Calculated properties

HSE predicts that a (001)-oriented surface of NTi3Zn2 (P4132) (slab thickness = 5.1 Å) (remark: doubtful: it includes the strain energy of another functional's geometry) has a surface energy per unit area of 2.23 J/m².
r²SCAN predicts that Pb4SSe4Sn (R3m) has an atomic volume of 28.4 A^3/atom.
GGA-PBEsol gives AgAuPd2Sn4 (P-3m1) an atomic volume of 20.9 A^3/atom.
GGA-PBEsol predicts that a (100) film of Ag8Cu (~9 Å thick ({731} of the parent cubic lattice), outermost Ag replaced by Au) has an average nearest-neighbour interatomic distance of 2.711 Å, a z_max − z_min of the atomic positions of 8.392 Å and a separation between a replacement atom and the closest atom in the rest of the thin film of 2.622 Å.
GGA-PBEsol predicts that Ni substituting for Pt in Mo5RuPtAl (Pmm2) (1 in 4) has a density of states N(E) averaged over approximately EF ± 0.4 eV of 0.632 states/eV per atom.
optB88-vdW predicts that Ge at the Al position in AlCaGa3 (I4mm) (site fraction 1/9) (remark: doubtful: it includes the strain energy of another functional's geometry) has a ΔE_sub of 0.34 eV.
r²SCAN predicts that a (001)-oriented surface of AuBaGa (P213) (slab thickness = 10.4 Å) has a work function of 2.76 eV.
SevenNet-0 (machine-learned potential) gives Ru2AuAl3 (P4/mmm) an atomic volume of 14.4 A^3/atom.
r²SCAN gives AlGaMg12Zn2 (P4/mmm) a density of states N(E) averaged over approximately EF ± 0.4 eV of 0.350 states/eV per atom.
vdW-DF-C09 predicts that a (001)-oriented surface of N4Ti4V (I4/m) (slab thickness = 4.2 Å) (remark: doubtful: it includes the strain energy of another functional's geometry) has a surface energy per unit area of 2.16 J/m².
r²SCAN predicts that IrLaYZn (F-43m) has a density of states N(E) averaged over approximately EF ± 0.4 eV of 0.536 states/eV per atom.
rev-vdW-DF2 predicts that Al2N4ScY (R3m) has a calculated band-gap energy of 0.34 eV.
r²SCAN gives Hf substituting for Ti (site 2 of 3) in TiCu2Al (P4mm) (1 in 12) a ΔE_sub of 0.13 eV.
HISS gives a (110)-oriented surface of AgInSe3Sn (Cmcm) (slab thickness = 11.3 Å) (remark: doubtful: it includes the strain energy of another functional's geometry) a surface energy per unit area of 0.31 J/m².
GGA-PBEsol gives a (110)-oriented surface of AuPt3Zn2 (P4/mmm) (slab thickness = 6.0 Å) a calculated band-gap energy of 0.00 eV.
GGA-PBEsol predicts that the (001) surface of Cs2Po5 (C2/m) (15.9 Å film) has an ionization potential (IP) of 3.21 eV.
HSE predicts that a sheet of lutetium oxybromide has an ionization potential (IP) of 7.94 eV.
r2SCAN+SOC gives a neutral N vacancy (site 4 of 4) in Ta6NbN7 (Amm2) (28-atom cell) a density of states N(E) averaged over approximately EF ± 0.4 eV of 0.191 states/eV per atom.
HSE gives the neutral Pt vacancy (12-fold site) in BiInPt5 (P4/mmm) (28-atom cell, chemical potentials of the pure elements) (remark: doubtful: it includes the strain energy of another functional's geometry) an energy of formation of 0.95 eV.
GGA-PBEsol gives the (100) surface of PtAu3 (I4/mmm) (8.2 Å film) a work function of 5.41 eV.
HSE gives Mg2ZrO4 (C2/m) an atomic volume of 12.8 A^3/atom.
MACE-MPA-0 (machine-learned potential) gives Zn2TaNb3N8 (R-3m) a compression modulus of 188 GPa.
HSE predicts that AsGaIn4Sb4 (R3m) has a density of states N(E) averaged over approximately EF ± 0.4 eV of 0.044 states/eV per atom.
r²SCAN predicts that a neutral Y vacancy in Y2Sc2GaN5 (R-3m) (30-atom cell) (remark: doubtful: the moment doesn't fit the electron count, so bands are partly filled on this k-mesh) has a total magnetization of the cell of 1.935 μB and a maximum local spin moment of 0.352 μB.